We ran r2SCANh on Sr4Bi2O (space group I4/mmm) and found that its computed minimum vertical band gap is 1.904 eV.